Computed values

Calculations on Zn₂TeSe (30-1) (Cm) (outermost layer Zn₂TeSe (out of Zn₃Te₂Se₂), subsurface Zn, from the bulk band edges) with r2SCAN+rVV10 yield an electron affinity (EA) of 3.98 eV. With HSE06, we obtain for BaNi(SO₄)₂ (100) (C2/m) (outermost layer O, subsurface O, from the bulk band edges) an electron affinity (EA) of 3.08 eV. Calculations on Sr₂Zr₇O₁₆ (11-23) (R-3) (outermost layer 2 O, subsurface 3 O, from the bulk band edges) with HSE06 yield an electron affinity (EA) of 1.66 eV. With r2SCAN, we obtain for Hf₃N₄ (201) (C2/m) (outermost layer N, subsurface Hf, from the bulk band edges) an electron affinity (EA) of 4.34 eV. In experiments on ZnS (zincblende, F-43m), the electron affinity is 3.9 eV. Calculations on 8H-ZnS (21-30) (outermost layer half a layer of Zn₂S₂, subsurface Zn₃S₃, from the bulk band edges) with r2SCAN yield an electron affinity (EA) of 3.71 eV. Calculations on orthorhombic CsPbBr₃ (001) (outermost layer half a layer of Br, subsurface Pb, from the bulk band edges) with HSE06 yield an electron affinity (EA) of 3.16 eV. With r2SCAN+rVV10, we obtain for In₃AlSb₄ (101) (I-42m) (outermost layer half a layer of Sb, subsurface In, from the bulk band edges) an electron affinity (EA) of 3.88 eV. When SiO2 (amorphous) is measured, the electron affinity is 0.9 eV (300 K, approximate). Calculations on SiO₂ (001) (P-1) (outermost layer O, subsurface Si, from the bulk band edges) with HSE06 yield an electron affinity (EA) of 3.88 eV. With r2SCAN, we obtain for spinel Mg₂SiO₄ (100) (outermost layer half a layer of Mg₂O₄, subsurface Si, Mg₂O₄ and Si, from the bulk band edges) an electron affinity (EA) of 3.64 eV. With HSE06, we obtain for Li₄GeO₄ (111) (Cmcm) (outermost layer O, subsurface Li and 2 Li, from the bulk band edges) an electron affinity (EA) of 0.86 eV. Calculations on B₂S₃ (101) (P2₁/c) (outermost layer S (out of BS), subsurface B (out of BS), S, BS, B₄S₆, BS, S, BS, BS and S, from the bulk band edges) with HSE06 yield an electron affinity (EA) of 4.01 eV. With HSE06, we obtain for Ba₃SrBiO₆ (01-12) (R-3) (outermost layer half a layer of Ba₂Sr₂, subsurface O, from the bulk band edges) an electron affinity (EA) of 0.84 eV. Calculations on the (0001) surface of Ba3Ta6Si4O26 (P-62m) (ending in 6 O over 3 Ta, from the bulk band edges) with r2SCAN yield an electron affinity (EA) of 4.74 eV. Calculations on the (01-1) surface of BaMoF6 (P-1) (ending in F over F, F and BaMo, from the bulk band edges) with r2SCAN+U yield an electron affinity (EA) of 4.92 eV. With r2SCAN, we obtain for Ba₂SrO₃ (10-11) (P-3m1) (outermost layer half a layer of Ba, subsurface O and Sr, from the bulk band edges) an electron affinity (EA) of 0.36 eV. Calculations on the (1-11) surface of SrCo(CO3)2 (P-1) (ending in O over O and SrCoC2O2, from the bulk band edges) with HSE06 yield an electron affinity (EA) of 1.62 eV. Calculations on La₄Cu₃MoO₁₂ (011) (P2₁/m) (outermost layer O, subsurface 2 O and La₂MoO, from the bulk band edges) with r2SCAN yield an electron affinity (EA) of 4.91 eV. With HSE06, we obtain for Mn₃Sb₄(N₂H₄)₂(OH)₂S₈ (001) (P-1) (outermost layer Sb, subsurface S, S, Sb and S, from the bulk band edges) an electron affinity (EA) of 3.94 eV. With r2SCAN, we obtain for CaMg₃SiN₄ (110) (I4₁/a) (outermost layer Ca, subsurface Ca and N, from the bulk band edges) an electron affinity (EA) of 0.47 eV. Calculations on CuTaS₃ (102) (Pnma) (outermost layer Cu, subsurface S, S, S, Ta, Ta, S and Cu, from the bulk band edges) with r2SCAN yield an electron affinity (EA) of 4.66 eV. With r2SCAN, we obtain for double perovskite Ba₂MgTeO₆ (100) (outermost layer O, subsurface 2 Ba, from the bulk band edges) an electron affinity (EA) of 1.25 eV. With r2SCAN, we obtain for the (001) surface of Zn4BeS5 (I-4m2) (ending in half a plane of Be over S, from the bulk band edges) an electron affinity (EA) of 2.99 eV. Calculations on Cu₂In₂SeS₃ (110) (C2) (outermost layer S, subsurface In, from the bulk band edges) with HSE06 yield an electron affinity (EA) of 4.80 eV. With r2SCAN, we obtain for YCrS₃ (100) (Pnma) (outermost layer 2 S, subsurface Y, from the bulk band edges) an electron affinity (EA) of 5.23 eV.